Calculated properties

Crystal; Case; Functional; Remark; Minimum adsorbate–surface Si–Co distance [Å]; Shortest Si_ads–Si_surf distance [Å]; Longest Si–H bond in the adsorbed species [Å]
SiH3/CoSi2(111) (Si-terminated) with 2.7 Cp/nm² preadsorbed; 1.49 nm² surface supercell; rev-vdW-DF2; the search may have missed a lower arrangement of the layer; 2.32; 2.83; 1.51